## Ga dangling bond with two As and one O back-bond near the Al$_2$O$_3$/cation-terminated In$_{0.5}$Ga$_{0.5}$As(001) interface, 0.5 Å into the In0.5Ga0.5As from interface 1, the upper cation-terminated (001) face of In0.5Ga0.5As against Al2O3, total charge 0, reaction: Ga-H + H′2 → Ga-H′ + HH′
r²SCAN+rVV10 results
remark: one path at one site in one model; not checked against measurements
energy of the initial state relative to the neutral passivated site alone and H2 in the gas: -0.15 eV
energy of the transition state relative to the neutral passivated site alone and H2 in the gas: 1.21 eV
energy of the final state relative to the neutral passivated site alone and H2 in the gas: -0.12 eV